Computed values

According to DFT-r2SCAN, glassy Si42Se58 (remark: a learned potential made the glass) has a static dielectric constant of 6.28.
At the DFT-r2SCAN level, glassy Ge25Sb20Se55 (remark: a learned potential made the glass) shows a static dielectric constant of 20.5.
At the DFT-r2SCAN level, glassy Ge16Sb9Se75 (remark: a learned potential made the glass) shows a static dielectric constant of 10.9.
According to DFT-r2SCAN, glassy 51ZnO–20WO3–19SiO2–10GeO2 (mol%) (remark: a learned potential made the glass) has a static dielectric constant of 9.76.
According to DFT-r2SCAN, glassy Ge25Se55Te20 (remark: a learned potential made the glass) has a static dielectric constant of 9.87.
At the DFT-r2SCAN level, glassy SiO1.581N0.279 (remark: a learned potential made the glass) shows a static dielectric constant of 4.50.
At the DFT-r2SCAN level, amorphous Ti74Pb26 oxide (remark: a learned potential made the glass) shows a static dielectric constant of 31.9.
At the DFT-r2SCAN level, amorphous As31Se69 (remark: a learned potential made the glass) shows a static dielectric constant of 10.6.
At the DFT-r2SCAN level, glassy P15Se55S30 (remark: a learned potential made the glass) shows a static dielectric constant of 7.51.
According to DFT-r2SCAN, amorphous As41Ge29Te30 (remark: a learned potential made the glass) has a static dielectric constant of 23.1.
According to DFT-r2SCAN, glassy 42.9Ta2O5–57.1TiO2 (mol%) (remark: a learned potential made the glass) has a static dielectric constant of 23.8.
At the DFT-r2SCAN level, amorphous Si78B22 oxynitride with 30% N (remark: a learned potential made the glass) shows a static dielectric constant of 4.81.